compound	system	theory	remark	O-Mo bond length (min) [angstrom]	longest O–Mo bond length [angstrom]	O(surface)-Al(adsorbate) bond distance [angstrom]
p(2×1)-O/Mo(110) (0.5 ML, threefold hollow)	surface O atom (bonded to 3 Mo, and to Al of the adsorbate; 0.1 Å above the adsorbate-free surface's top heavy atom) beside intact adsorbed AlEt3, surface coverage 0.89 nm⁻²	r2SCAN+rVV10	at best metastable, as a reacted form is lower	2.06	2.20	1.86